Within r2SCAN+rVV10, monoclinic BrI3Pb3S (space group P2_1/m) is found to have a formation energy of -0.79 eV atom⁻¹.
LaTiIr2Al (space group I-4m2) was studied in DFT-r2SCAN, where its formation energy equals -0.94 eV atom⁻¹.